Simulation summary

SSe2Sn2Te (Cm); HSE06+D3(BJ); computed smallest direct gap: 2.067 eV; hole effective mass (harmonic mean over directions): 0.505 mₑ
intermetallic K4CdBi2 (R-3m); PBEsol+D3; computed smallest direct gap: 0.565 eV
InGaAlN3 (indium gallium aluminum nitride) (P3m1); r2SCANh; computed smallest direct gap: 1.862 eV
MgO (magnesium monoxide) (R-3m); DD-r2SCANH; computed smallest direct gap: 7.822 eV [lab value: MgO (magnesia, Fm-3m): band gap = 7.8 eV]
In2Ga2AlAs5 (indium gallium aluminum arsenide) (I-4m2), +1.6% (001) biaxial strain, out-of-plane dimension fixed; DFT-HSE06; computed smallest direct gap: 0.864 eV; ΔE vs. the undeformed cell: 5.793 meV atom⁻¹; average in-plane stress (σxx + σyy)/2 (tensile > 0): 2.236 GPa
Cu2MgSeSiTe3 (Cm); DFT-HSE06; computed smallest direct gap: 1.654 eV; hole effective mass (harmonic mean over directions): 0.328 mₑ
Cd2HgZnS4 (R3m), +2% uniaxial strain along [1-100]; DFT-HSE06; computed smallest direct gap: 1.522 eV; ΔE vs. the undeformed cell: 1.713 meV atom⁻¹; σ_uniaxial (tensile > 0): 1.154 GPa
Mg3ZnTe4 (R-3m); HISS+SOC; computed smallest direct gap: 0.729 eV
AgZn2AlSe4 (silver zinc aluminum selenide) (I-42m); DD-r2SCANH+SOC; computed smallest direct gap: 2.552 eV
CuGa2AsS2 (I-4m2), -2% uniaxial strain along [100]; DFT-PBEsol (remark: doubtful: the gap is so narrow that the bands may be crossed or inverted); computed smallest direct gap: 0.033 eV
Cd2MgSTe2 (Imm2); evGW0@r2SCAN; computed smallest direct gap: 1.997 eV
As3GaIn4P2 (Imm2), (001) in-plane biaxial strain of +1%; DFT-HSE06; computed smallest direct gap: 0.770 eV; ΔE vs. the undeformed cell: 1.511 meV atom⁻¹; average in-plane stress (σxx + σyy)/2 (tensile > 0): 0.916 GPa
Ba2BrN (R-3m); sX-LDA; computed smallest direct gap: 1.535 eV
Al2InNP2 (Imm2), (001) in-plane biaxial strain of +1.5%; PBE0-1/3; computed smallest direct gap: 2.959 eV
O6Sb2SnSr (R3), +4.5% [0001] uniaxial strain; GW (G0W0 from r2SCAN); computed smallest direct gap: 4.929 eV
GeTiO4 (C2221); DFT-r2SCAN; computed smallest direct gap: 4.856 eV